Calculated properties

orthorhombic zirconium ruthenium phosphide (010), 3.9 Å thick
functional: DFT (PBEsol)
surface formation energy: 2.46 J m-2